Calculations on the reactant complex of the gas-phase abstraction Al(CH3CH(CH3)O)(CH3)2 + H → Al(CH3C(CH3)O)(CH3)2 + H2 (doublet) with ωB97X-D3(BJ) yield a C-H distance (bond that the reaction breaks) of 1.11 Å, a C-H Mayer bond order (bond that the reaction breaks) of 0.92, a H-H distance (bond that the reaction forms) of 2.82 Å and a H-H Mayer bond order (bond that the reaction forms) of 0.00.

With RPBE on r²SCAN geometries, we obtain for a neutral Ni vacancy in NiSi2 in Fm-3m (rich limits set by the pure elements or spontaneous vacancies, ignoring other compounds) (remark: not checked against measurements) a formation energy (Ni-rich) of 2.22 eV and a formation energy (Si-rich) of 1.28 eV.

Calculations on an ordered monolayer of the amine C6H7N (R-NH2 → RNH2*, R = phenyl) on adsorbate-free Al(111) surface (molecular coverage 4.15 nm⁻², 2 per periodic cell) with optB88-vdW on rev-vdW-DF2 geometries (remark: this kind of calculation missed its lab check; such changes were mostly too negative; noisy by about 0.05 eV; a thicker slab binds a little more weakly; not every molecule is bonded to the surface) yield a change in work function on coating of -1.41 eV.

With rev-vdW-DF2, we obtain for bond scission in Ru(CO)₅* giving Ru(CO)₄* and CO* on the Al-terminated (100) facet of RuAl bearing 14.9 Al adatoms per nm² (supercell area of 1.61 nm²) (remark: the surface itself rearranges; the layer is metastable; further bonds break past the saddle) a Ru-C distance in the transition state (breaking bond) of 2.83 Å, a magnitude of the transition state's imaginary frequency (rigid slab) of 49 cm-1, a net Bader charge on the adsorbate in the transition state of -6.91 e and a zero-point correction to the forward barrier of -0.02 eV.

With HISS, we obtain for a V_O-Mg_Hf pair in HfZrO₄ in Pc (O position, neighbour shell 2 Hf + 1 Zr averaging 2.11 Å, spin moment 0 μB at q = +2, 1 μB at q = +1) (remark: a lower electronic state was found; one charge is never the lowest (negative U); one vibration describes it poorly; such values missed their lab check) a Huang Rhys factor (charge +2, from the geometry of charge +1) of 51, an effective phonon energy (charge +2, along the +2/+1 configuration coordinate) of 70 meV, a Huang Rhys factor (charge +1, from the geometry of charge +2) of 140 and an effective phonon energy (charge +1, along the +2/+1 configuration coordinate) of 30 meV.

With HSE06 on r²SCAN+rVV10 geometries, we obtain for polar orthorhombic HfO₂ (space group Pca2_1) with 9.38% of the cations replaced by Sc and 9.38% by V (no applied stress, one SQS realization with cell contents Hf₂₆Sc₃V₃O₆₄) (remark: not checked against measurements) a calculated band gap (counting any defect levels) of 2.98 eV.

With rev-vdW-DF2, we obtain for an ordered monolayer of the alcohol C18H38O (R-OH → RO* + ½ H2, R = octadecyl) on bare TiN(100) (3.2 molecules per nm², 2 per cell) a number of gauche bonds in the tails of 0 per cell, a mean number of bonds to the surface of 1 per molecule and a mean bond length from the molecule's O to the surface's Ti of 1.85 Å.

With r2SCAN, we obtain for Cl bound to the C vacancy in Mo₂C in Pbcn (Cl coordinated by 6 Mo) (remark: not checked against measurements; the lowest interstitial has a host atom off its site, which may take a high barrier to reach; in the undisturbed crystal it would dissolve less, bind to vacancies more strongly and perhaps move faster) a binding energy of interstitial Cl to the vacancy (positive if they attract, without zero-point energy) of 1.46 eV and a binding energy of interstitial Cl to the vacancy (positive if they attract, with zero-point energy) of 1.46 eV.

Calculations on a Ga atom (neighbours O at 1.80, 1.81 and 1.86 Å; nearest metal Ga at 2.62 Å; 1.92 Å from the defect) with the most spin in its sphere at an O vacancy holding one H (charge 0; as H on metal; the missing O was bonded to 2 Ga and 1 Zn; nearest metals Ga at 1.6 Å, Ga at 1.9 Å, Zn at 2.3 Å, Ga at 3.0 Å and Ga at 3.3 Å) in gallium zinc oxide (amorphous, 5 Ga per 1 Zn) with r2SCAN (remark: not checked against measurements; a learned potential made the glass; this method's Ga and In couplings were 30 to 70% too small in two measured radicals; the isotropic part lacks core polarization; this form is never the stable one in HSE06) yield an isotropic ⁶⁹Ga hyperfine coupling of 1397 MHz, a principal ⁶⁹Ga hyperfine value (smallest in size) of 1328 MHz, a principal ⁶⁹Ga hyperfine value (middle in size) of 1331 MHz and a principal ⁶⁹Ga hyperfine value (largest in size) of 1530 MHz.

Calculations on wurtzite GaN alloyed with Be and Si at 25% and 25% of the cation sites, respectively (zero stress, single Ga₂₄Be₁₂Si₁₂N₄₈ SQS, lowest-energy unconstrained switching path found, 48 f.u. reversed) with PBEsol (remark: not checked against measurements) yield a switching barrier of 92.3 meV per formula unit.

With r2SCAN, we obtain for an O atom (bonded to 4 In; 3.39 Å from the defect) at interstitial H (charge -1; as H on metal; nearest metals In at 1.8 Å, In at 1.9 Å, In at 3.1 Å, In at 3.3 Å and Ga at 3.4 Å) in amorphous InGaZnO_x (In/Ga/Zn molar ratio 3/1/1) (remark: not checked against measurements; a learned potential made the glass; usually not the lowest form at this charge; without the cell's charged background, about 0.2 eV higher per unit of positive charge; with the core hole its sign may differ) an initial-state O 1s binding-energy shift (relative to its element's mean in the defect-free film) of 0.08 eV and an initial-state O 1s binding-energy shift (relative to the same atom without the defect) of -0.09 eV.

With DD-PBE0, we obtain for a V_O filled by one H in amorphous In-W-O, In:W = 14:1 (EF = E_CBM, μ referenced to ½O₂ and ½H₂) (remark: a learned potential made the glass; not checked against measurements; single trapped electrons weren't searched, and may be lower in hybrids; some of its traps are shallow in r2SCAN, and may ionise in a larger cell; at some sites another trap is over 1 eV lower) a standard deviation over sites of the formation energy (charge -1) of 0.65 eV.

Calculations on one impact of a neutral 15 eV Ar atom on GaN(0001), with three Cl for every four top Ga atoms (incident along the normal, aimed at a point 0.1 Å from the highest atom, which is Cl, on a line that passes 0.13 Å from Cl 2.1 Å above the top and 0.40 Å from Ga at the top, slab at 0 K, at the moment of the greatest force on the projectile) with RPBE on r²SCAN geometries (remark: not checked against measurements; one trajectory, not a mean) yield a potential energy (relative to the slab at rest and the projectile far away) of 8.60 eV.

With r²SCAN+rVV10, we obtain for the band of the Mo-C stretch of C bonded to Mo and O (one mode per cell) at the reacting site after the step Mo(CO)6 → Mo(CO)5* + CO on α-cristobalite SiO₂(101) surface with 4.9 single silanol groups per nm² (1.6 nm² surface cell) (remark: the product may have lower forms) a mean length of the stretching bonds of 1.965 Å and a Cartesian force constant between the bond's two atoms (along the bond) of 12.9 eV/Å².

Calculations on an O atom (bonded to 2 In and 1 Ga; 2.43 Å from the defect) at an O vacancy holding two H (charge 0; as two H on metals; the missing O was bonded to 3 In and 1 Ga; nearest metals In at 2.1 Å, Ga at 2.2 Å, In at 2.4 Å, In at 2.4 Å and Ga at 3.7 Å) in amorphous InGaZnO_x (In/Ga/Zn molar ratio 3/2/1) with LAK on r²SCAN geometries (remark: such values missed their lab check; a learned potential made the glass) yield a quadrupole coupling C_Q of ¹⁷O of 4.41 MHz.

With PBEsol ΔSCF on r²SCAN+rVV10 geometries, we obtain for a Hf atom (bonded to 3 N and 5 C, and to F of the surface) of intact adsorbed HfCp(NMe2)3 on fluorinated monoclinic HfO2(-111), with 18.3 F per nm² (coverage 0.76 per nm²) (remark: not checked against measurements; the surface is metastable, as it has a lower form; a bond of the surface opens; less sure for a transition metal in a compound) a core-level Hf 4f7/2 binding-energy shift (relative to Hf bonded to 3 N and 5 C in gaseous HfCp(NMe2)3) of 1.99 eV.

With LDA, we obtain for polar orthorhombic (Pca21) ZrO2 with Sr on 6.25% of the cation sites and compensating vacancies on 3.12% of the O sites ((111) film at -2% biaxial strain, one quasi-random Zr30Sr2O62 cell, uniform polarization reversal with oxygen crossing the cation planes, through Pbcm) (remark: not checked against measurements) a switching barrier of 119.1 meV per formula unit, an energy of the reversed state relative to the start, with the dopants left in place of 7.4 meV per formula unit and a spontaneous polarization (half the charge switched along c) of 69.2 μC/cm².

Calculations on Cl on S's site next to N on S's site in 2H-MoS2 in P63/mmc (2H polytype, at the measured lattice, charge 0, C3v symmetry, local vibrational mode: the highest of 3, 2-fold degenerate) with r2SCAN yield an isotope shift of the harmonic wavenumber (¹⁵N in place of ¹⁴N at the defect's N) of -18.4 cm-1.

With PBE0-D3(BJ) on r²SCAN+rVV10 geometries, we obtain for the reaction Ti-O + CH3OH → Ti-OCH3 + H-O of one molecule with one Ti-O bond in amorphous TiO₂ network (for one 1.93 Å Ti–O bond selected for low product energy, attacked Ti coordinated by 5 O, leaving O by 2 Ti, Ti–O–Ti angle 155°) (remark: the same calculation in r2SCAN+rVV10 missed its lab check on reaction energies; a learned potential made the glass; other bonds change too; the search is unsure in glasses with a metal; the attacked bond doesn't fully break; includes a lasting rearrangement of the glass) a reaction energy (from the free gas and the empty glass, negative if favourable) of -0.12 eV.

Calculations on one impact of a neutral 50 eV Ar atom on Si(111), with one H on each top Si atom (incident along the normal, aimed at a point 0.1 Å from the highest Si atom, on a line that passes 0.10 Å from H 1.5 Å above the top and 0.10 Å from Si at the top, slab at 0 K) with RPBE on r²SCAN geometries (remark: not checked against measurements; the slab is thin for this impact; one trajectory, not a mean) yield a lasting energy change (of the relaxed slab and whatever left it, at rest, over the untouched slab and the free projectile) of 9.06 eV.

With PBEsol ΔSCF on r²SCAN+rVV10 geometries, we obtain for a Br atom (bonded to 3 Cu of the surface; one of 3 alike) of reacted SbBr3 (split into Sb (on Cu) and 3 × Br (on Cu)) on bare Cu(111) slab (areal coverage of 1.14 per square nanometer) (remark: its lab check passed, but had no case like this; other products may be lower) a core-level Br 3d5/2 binding energy (from the Fermi level, calibrated to one measured line) of 68.76 eV.

Calculations on the band of the symmetric Mo-O stretch of OH bonded to three Mo (one mode per cell) at the reacting site after the step H2O → OH* + H* (H2O dissociates at a bond to H) on bare molybdenum (110) substrate (1.1 nm² surface cell) with rev-vdW-DF2 (remark: the product may have lower forms) yield a mean length of the stretching bonds of 2.180 Å.

Calculations on a V_O-Si_Ge pair in tetragonal GeO₂ (charge 0, C2v symmetry, local vibrational mode: the 2nd highest of 2, in a phonon gap) with r2SCAN (remark: may lie within the host's longitudinal optical band) yield a share of the mode's kinetic energy (on an O 1.76 Å from the defect's Si, the 3rd highest in share of 3 such) of 0.03 and an angle of the motion from the c axis (for the defect's Si) of 87 degrees.

With RPBE, we obtain for an Oᵢ-Fᵢ pair in Ge (at the measured lattice, charge +1, Cs symmetry, local vibrational mode: the 3rd highest of 4, mainly a stretch of Ge-F) a harmonic wavenumber (64-site cell, one k-point) of 423 cm-1.

Calculations on the gas-phase dissociative ionization e⁻ + Y(NEtMe)2(OH) → Y(NEtMe)(OH) + NEtMe⁺ (rearranged) + 2 e⁻ with r²SCAN-D4//ωB97X-D3(BJ) (remark: not checked against measurements) yield a thermochemical threshold energy at 0 K of 8.60 eV.

With rev-vdW-DF2, we obtain for the transition state for N diffusion into Si/Ti-terminated Ti₅Si₃(0001) (the weakest-bound atom of a 10.4 N atoms/nm² adlayer (5 per cell), others kept on the surface, between its most stable site within 2.15 Å below the surface and that 2.15–4.3 Å deep) a height of N above the clean surface's top atoms of -2.68 Å, a distance from N to the nearest Ti of 1.88 Å, a distance from N to the nearest Si of 2.24 Å, a distance from N to the nearest other N of the layer of 3.03 Å and a Bader charge of N of -1.60 e.

With r2SCAN, we obtain for an In atom (bonded to 6 O; 3.37 Å from the defect) at an O vacancy (charge +2; the missing O was bonded to 3 In; nearest metals In at 2.2 Å, In at 2.4 Å, In at 2.6 Å, In at 3.0 Å and In at 3.4 Å) in amorphous form of In₂O₃ (remark: not checked against measurements; a learned potential made the glass; without the cell's charged background, about 0.2 eV higher per unit of positive charge; with the core hole its sign may differ) an initial-state In 1s binding-energy shift (relative to its element's mean in the defect-free film) of 0.24 eV and an initial-state In 1s binding-energy shift (relative to the same atom without the defect) of -0.02 eV.

With transition-state theory with Eckart tunneling on ωB97M-V//ωB97X-D3(BJ), we obtain for RhCl(CO)₂ + GeH₄ → RhH(GeH₃)Cl(CO)₂ (gas phase, oxidative addition) (remark: this method missed its lab check on rates; in ωB97M-V at 300 °C it's limited by collisions, so only an upper bound; overstated, as the saddle lies below the reactants; may be far slower at low pressure) a log10 of the reaction probability per collision (100 °C, high-pressure limit) of 0.0, a log10 of the reaction probability per collision (200 °C, high-pressure limit) of 0.0, a log10 of the reaction probability per collision (300 °C, high-pressure limit) of 0.0 and a log10 of the reaction probability per collision (400 °C, high-pressure limit) of 0.0.

With HSE06, we obtain for an O_P-N_P pair in GaP (charge 0, spin 1/2, about Cs symmetry, nucleus: P with 4 Ga at 2.35 to 2.38 Å, 5.51 Å from the atom with the most spin) (remark: the isotropic part lacks core polarization) a principal ³¹P hyperfine value (smallest in size) of 34.7 MHz, a principal ³¹P hyperfine value (middle in size) of 35.4 MHz and a principal ³¹P hyperfine value (largest in size) of 47.3 MHz.

Calculations on the gas-phase insertion NbH3Cp2 + SiCl2 → NbH2(SiHCl2)Cp2 with ωB97X-D3(BJ) yield a Nb-H distance (broken bond, in the product) of 3.43 Å, a Nb-H Mayer bond order (broken bond, in the product) of 0.00, a Nb-Si distance (new bond in the product) of 2.50 Å, a Nb-Si Mayer bond order (new bond in the product) of 0.91, a Si-H distance (new bond in the product) of 1.48 Å and a Si-H Mayer bond order (new bond in the product) of 0.94.

Calculations on HF₂⁻-induced Si–H bond rupture in SiH(SiH₃)₂-H (a molecular model of silicon) in aqueous media (1 extra explicit H2O, 1 M etchant, associative mechanism) with r²SCAN-D4/SMD//B3LYP-D4 (remark: this method missed its lab check; the change with temperature is unreliable; rough, as its top isn't a saddle; with so few waters the barrier may be far off) yield a log10 of the Eyring rate per bond in s⁻¹ (80 °C, 1 mol/L of etchant) of 1.0.

Calculations on the reaction RuF5* → RuF4* + F* on Ru(0001) precovered with 11.8 F per nm² (1.02 nm² cell) with optB88-vdW//rev-vdW-DF2 (remark: the same calculation in rev-vdW-DF2 missed its lab check on clean surfaces' barriers; the barrier may be too high, as the path starts above the reactants' lowest state) yield an energy of the transition state relative to the gas-phase reactant of 0.51 eV and an energy of the transition state less that on the clean surface, both relative to the gas of 4.75 eV.